DFT results

Crystal; Space group; Theory; Remark; Alloy formation enthalpy from the P-43m parent compounds Cu3VS4 and Li3VS4 [meV/atom]
LiCu2VS4; P-42m; PET-OMAD-S (machine-learned potential); doubtful: the cell and its end members may not have kept one structure; -6.272